Calculated properties

Compound	Symmetry	System	Theory	Remark	Result	measured
Co$_3$Rh	P-6m2	-	revPBE	-	volume per atom 12.2 Å^3/atom	-
Cr	Im-3m	(111) face, 4.9 Å film	PBEsol	-	surface energy γ 3.96 J/m^2	Cr (bcc, Im-3m): mean surface energy 2.2 J/m²
AsCdPSn	Cc	-	r²SCAN	-	Debye temperature from elastic constants 260.0 K	-
Mo$_3$S$_3$Se$_5$W	P3m1	As substituting for S (site 3 of 3), 1 in 9	r2SCAN+D3(BJ)	doubtful	theoretical largest E$_g$ near the Fermi energy 0.505 eV	-
ordered Sn$_{0.25}$Si$_{0.25}$Ge$_{0.5}$	P-4m2	B substituting for Si, 25% B	PBEsol	-	theoretical energy separation between the highest filled and lowest empty states 0.000 eV	-
Al$_2$As$_3$Ga$_2$Sb	Cmm2	-	r²SCAN	doubtful: it includes the strain energy of another functional's geometry	mixing enthalpy with respect to P-43m Al$_4$SbAs$_3$ and P-43m Ga$_4$SbAs$_3$ 2.831 meV atom⁻¹	-
Al$_2$AsInP$_2$	P3m1	Te substituting for As, 1 in 9	PBE	doubtful: it includes the strain energy of another functional's geometry	energy of substitution 0.98 eV	-
Sb2S3	R-3m	sheet, 2 layers	PET-OMAD-S+D3(BJ) (machine-learned potential)	-	energy of cleavage 0.58 J/m^2	-
AlCo	-	(110) surface slab, about 8 Å thick, with Ru for the outermost Al	PBEsol	-	total magnetic moment per atom 0.67 Bohr magnetons per atom	-
cubic Mg$_2$Sn	-	-	WC	doubtful: it includes the strain energy of another functional's geometry	formation energy -0.24 eV/atom	formation enthalpy -0.265 eV/atom (298 K)
Al$_3$AsGa$_5$N$_3$Sb$_4$	P3m1	-	PBE+D2	doubtful: it includes the strain energy of another functional's geometry	mixing enthalpy with respect to P3m1 Ga$_5$Al$_3$N$_3$As$_5$ and P3m1 Ga$_5$Al$_3$N$_3$Sb$_5$ 9.094 meV atom⁻¹	-
BiO$_6$PbTi$_2$	R3	-	rVV10	-	theoretical energy band gap 0.00 eV	-
AsGaInSb	R3m	(11-20) face, 10.8 Å film	PBEsol	-	surface energy γ 0.56 J/m^2	-
Al$_6$VZr	P4/mmm	neutral missing Zr atom, 32-atom cell	PBE+rVV10L	-	density of states within about 0.4 eV of the Fermi energy 0.553 states/eV per atom; spin polarization near the Fermi level 29.13 %; total spin magnetic moment of the cell 5.535 μ_B; highest spin moment of any atom 1.396 μ_B	-
W4Mo3	I4/mmm	(110) surface, 6.7 Å film	PBEsol	doubtful	density of states within about 0.2 eV of the Fermi energy 1.021 states/eV per atom	-
C15 TiCo2	Fd-3m	-	r²SCAN	-	density of states within about 0.4 eV of the Fermi energy 1.320 states/eV per atom	-
GeN$_2$OSi	P2$_1$	(100) face, 19.1 Å film	HSE06@PBE	-	E$_{vac}$ − E$_{CBM}$ 2.98 eV	-
alpha-Al$_{11}$La$_3$	-	-	PBE+D3(BJ)	-	density of states within about 0.4 eV of the Fermi energy 0.342 states/eV per atom	-
Fe3Co4Ni5	Pmm2	-	PBEsol	-	formation energy -0.04 eV/atom	-
Al$_4$O$_8$Si	C2/m	(001) face, 22.1 Å film	LDA	-	theoretical energy band gap 2.54 eV	bulk Al4O8Si (mullite, Pbam): band gap 7.7 eV (single crystal, electron energy loss)
CSiV$_2$	R-3m	(11-20) face, 8.6 Å film	PBEsol	-	E$_{vac}$ − E$_F$ 4.10 eV	-
Ga$_2$NbSc	-	(110) surface slab, about 8 Å thick, with Hf for the outermost Nb	PBEsol	-	density of states within about 0.2 eV of the Fermi energy 0.787 states/eV per atom	-
Mo$_2$OP$_2$	R-3m	-	PET-MAD-S 1.6 (machine-learned potential)	without LO-TO splitting	maximum zone-center phonon frequency (no LO-TO splitting) 625 1/cm	-
ordered Ta$_{0.5}$Nb$_{0.5}$Al$_3$	C2/m	neutral missing Al atom (next to 8 Al, 3 Nb and 1 Ta), 24-atom cell, from the pure elements	r²SCAN	doubtful: it includes the strain energy of another functional's geometry	E$_f$ 3.00 eV	-
AlSi$_2$SnY$_2$	C2/m	(010) face, 8.3 Å film	PBE	-	density of states within about 0.2 eV of the Fermi energy 0.439 states/eV per atom	-
BeNi$_2$Ti	P4/mmm	neutral Be-on-Ni antisite defect, 32-atom cell, from the pure elements	PBEsol	-	E$_f$ 0.71 eV	-
Al$_2$InP$_3$	P3m1	Pb substituting for Al (site 2 of 2), 1 in 8	LDA	doubtful: the moment doesn't fit the electron count, so bands are partly filled on this k-mesh	total spin magnetic moment of the cell 0.554 μ_B; highest spin moment of any atom 0.102 μ_B	-
ZrGeSi4O12	C222	-	PBEsol	-	average electron effective mass 0.67 m_e	-
ordered Ta$_{0.5}$Nb$_{0.5}$P	P-6m2	(11-20) face, 6.6 Å film	PBE	-	density of states within about 0.2 eV of the Fermi energy 0.571 states/eV per atom	-
Al$_2$O$_7$Si$_2$	-	(001) surface slab, about 9 Å thick (on the ordered crystal's own axes)	PBEsol	-	E$_{vac}$ − E$_{CBM}$ 2.21 eV	-
α-CaGe$_2$	-	(11-20) face, 8.0 Å film	PET-MAD-S 1.6 (machine-learned potential)	-	surface energy γ 0.93 J/m^2	-
AlB$_2$N$_3$	Cm	neutral Al-on-B antisite defect, 36-atom cell, from the pure elements	LDA	doubtful: it includes the strain energy of another functional's geometry	E$_f$ 1.00 eV	-